First-principles data

r²SCAN-D4//ωB97X-D3(BJ) predicts that the gas-phase electron-impact dissociative ionization RuI(CO)3 + e⁻ → CO⁺ + RuI(CO)2 + 2e⁻ (remark: not checked against measurements) has a thermochemical threshold energy at 0 K of 15.27 eV.